First-principles data

free-standing (100) slab of polar orthorhombic (Pca21) ZrO2 with 8 cation layers, polarization axis c, lattice free to relax in plane, areas based on the as-cleaved geometry, adsorbate-free
functional: LDA on r2SCAN+rVV10 geometries
remark: not checked against measurements; the film left that phase as it relaxed, and what it became depends on the search
surface excess energy per unit area relative to the parent crystal, averaged over both sides: 1.353 J/m^2
energy with respect to the bulk monoclinic (P21/c) phase: 311.8 meV per cation
magnitude of the vacuum-level offset between the two faces: 0.00 eV

isolated HfO2(111) slab of 5 cation planes constructed from the rhombohedral R3 phase, indexed on a 5.1 × 5.1 × 5.1 Å cell, at +1.5% biaxial strain, bare, faces named by its polarization as cut
functional: one-shot HSE06 on r2SCAN+rVV10 orbitals and geometries
remark: not checked against measurements; the film left that phase as it relaxed, and what it became depends on the search
surface excess energy per unit area, averaged over both sides and referenced to the equally strained crystal: 0.871 J/m^2
energy above the unstrained bulk P21/c phase: 471.6 meV per cation

free-standing (011) slab of polar orthorhombic (Pca21) Hf0.5Zr0.5O2 with 8 cation layers, Ps along c, interleaved Hf and Zr atomic layers, double-sided H2O adsorption, 2 per side per 37 Å² cell
functional: r2SCAN on r2SCAN+rVV10 geometries
remark: not checked against measurements; includes the effect of the field from its faces' net charge; it may have no barrier to the lower form; only metastable
slab energy in excess of the bulk crystal and free H2O at 0 K, divided by the total area of both surfaces: 0.372 J/m^2
energy above the monoclinic bulk (space group P21/c), with H2O referenced to the free molecule at 0 K: 163.5 meV per cation